## glassy InGaZnO4, O atom (neighbours Zn at 1.90 Å (which has 4 O), Zn at 1.93 Å (5 O), In at 2.05 Å (5 O)), quenched sample no. 3, free of defects, convolved with a 1 eV broadening function, energies calibrated on the observed peak of ZnO
r2SCAN with a full core hole results
remark: such values missed their lab check; a learned potential made the glass
O K-edge absorption threshold (taken at a cross-section of 0.25 Mb): 531.62 eV
O K-edge XAS centroid (528–548 eV): 538.72 eV
location of the 1st of 4 maxima in the O K-edge absorption cross-section: 534.7 eV
energy of the 2nd of 4 maxima in the oxygen K-edge X-ray absorption spectrum: 536.7 eV
O K-edge XANES peak position (peak 3 of 4): 542.4 eV
location of the 4th of 4 maxima in the O K-edge absorption cross-section: 546.6 eV